wurtzite AlN co-doped with Ca (8.33% of cation sites) and Si (8.33% of cation sites), (0001) epitaxial film, biaxial strain of -1%, alloy modelled by one Al40Ca4Si4N48 SQS, spatially uniform P reversal passing through hexagonal BN-like layers | r2SCAN+rVV10 (remark: not checked against measurements) | activation barrier for ferroelectric switching: 547.1 meV per formula unit | energy of the switched state relative to the initial state, with the dopant sites unchanged: 1.6 meV per formula unit | ferroelectric polarization P_s along c, half of the total reversal 2P_s: 137.5 μC cm⁻²
BN in F-43m, N on B's site, charge +2 | DFT (r2SCAN) (remark: such values missed their lab check) | initial-state chemical shift of the nitrogen 1s binding energy for one atom 0.0 Å from the centre of the defect, referenced to the perfect lattice: 9.20 eV | N 1s ΔBE (initial state, defective minus perfect crystal, 4-atom average at 1.5 Å from the defect center): 3.89 eV
rearranged form of amorphous Si3N4 with F and NH, after replacing 5.2 N per nm² by 3 F each, removal of one surface atom as SiF4(g), 1.16 nm² cell | r2SCAN+rVV10 (remark: not checked against measurements; a rebuilt layer, which a real surface needn't reach; an upper bound; one patch of a glass that a learned potential made) | removal energy at the easiest site found, with any ligands taken from the surface: 0.70 eV
cubic Cu in Fm-3m, no. 225, cleavage along a (111) plane doped with Cd at Cu sites, 4.52 Cd atoms/nm² (1 per 4 primitive surface cells), charge-neutral supercell, cleaved between atomic layers 2.06 Å apart | DFT (r2SCAN) | decohesion stress at 0.25 Å opening without atomic relaxation: 15.9 GPa | decohesion stress at 0.45 Å opening without atomic relaxation: 18.9 GPa | decohesion stress at 0.65 Å opening without atomic relaxation: 18.0 GPa | decohesion stress at 0.9 Å opening without atomic relaxation: 15.2 GPa | decohesion stress at 1.4 Å opening without atomic relaxation: 9.07 GPa | decohesion stress at 2.2 Å opening without atomic relaxation: 3.32 GPa
single Ni adatom on a free-standing pristine 1H-MoTe2 monolayer | rev-vdW-DF2 on r2SCAN+rVV10 geometries (remark: the same calculation in r2SCAN+rVV10 missed its lab check) | adsorption energy at the most stable site, relative to the isolated atom (positive = bound): 4.03 eV | saddle-point energy for passing through, measured from the free-atom limit: -3.73 eV
first transition state in the aqueous oxidation of the Ge-Si bond of Ge(SiH3)(OH)2-SiH3 (a cluster model of SiGe) by ClO⁻, 3 further explicit waters, etchant at 1 mol/L, multistep oxidation; at this point: Si-O forms | ωB97M-V/SMD//B3LYP-D4 | WBI of the Ge–Si bond to the leaving group: 0.91 | net atomic charge of the germanium centre from intrinsic atomic orbitals: 0.83 e | IAO-derived partial atomic charge on the Si being displaced: 0.46 e
anatase TiO2 with 2 Y for Ti and 1 O vacancy in 16 formula units, lowest arrangement found, stress-free, space group P1 | HSE06 on r2SCAN+rVV10 geometries (remark: not checked against measurements; the anatase cell is probably only metastable) | calculated energy band gap: 3.79 eV
H/Si0.5Ge0.5(100)-(2×1) with 1 H on every dimer atom, reaction Si-H* + TiCl4 → Si-TiCl3* + HCl (ligand exchange on a hydrogen-ended surface), slab model with a 1.22 nm² lateral cell | transition-state theory on RPBE//r2SCAN+rVV10 (remark: not checked against measurements; one random arrangement of the alloy) | log10 of the number of barrier crossings per second per free site from the gas at 1 Torr, 100 °C: -27.4 | log10 of the number of barrier crossings per second per free site from the gas at 1 Torr, 200 °C: -21.2 | log10 of the number of barrier crossings per second per free site from the gas at 1 Torr, 300 °C: -17.1 | log10 of the number of barrier crossings per second per free site from the gas at 1 Torr, 400 °C: -14.2